Simulation summary

When NbKB$_{2}$O$_{6}$ (space group Pmn2$_{1}$, no. 31) is calculated with r2SCAN+rVV10, the calculated density is 3.13 g/cm^3, the E$_{hull}$ (compound itself excluded from the hull) is 28 meV per atom and the atomization energy per atom is 6.46 eV atom⁻¹.